Computed values

Within DFT-HSE06, LaAgCdSb2 (P3m1) is found to have a computed minimum direct energy gap of 1.01 eV.

Within r2SCAN+rVV10, CsCrSe2 (R-3m) is found to have a computed minimum direct energy gap of 1.74 eV.